{"compound": "iodine–lutetium neutral-atom pair in isolation", "system": "lowest-lying state found, central collision (b = 0), energy in the centre-of-mass frame", "method": "scalar-relativistic r²SCAN", "remark": "not checked against measurements", "distance of closest approach (at 1000 eV) [Å]": 0.739, "distance of closest approach (at 3000 eV) [Å]": 0.546}
{"compound": "copper–lanthanum neutral-atom pair in isolation", "system": "lowest-lying state found, central collision (b = 0), energy in the centre-of-mass frame", "method": "scalar-relativistic LDA", "remark": "not checked against measurements", "distance of closest approach (at 1000 eV) [Å]": 0.640, "distance of closest approach (at 3000 eV) [Å]": 0.4585}